C interstitial at the coincidence-site interface between Si-terminated CoSi₂(111) and N-terminated WC-type TaN(0001) (area per solute 0.86 nm², supercell with 7:12 surface cells, rotation angle 10.9°, in-plane strains in TaN of -2.2% and -2.2%) was studied in DFT (r2SCAN) (remark: not checked against measurements; an idealized interface, with no sites tried inside the TaN; it's nearly two separate defects in one place; a lower structure may exist; the clean interface may be only metastable; a lower, rearranged form isn't counted; the conductor would break within itself first; the fracture surfaces are metastable), where its free-surface segregation energy from its most stable form, which pushes one Co off its site into an interstice, in bulk CoSi2 (negative if bound) (solute on the CoSi2 fracture surface) equals -1.10 eV.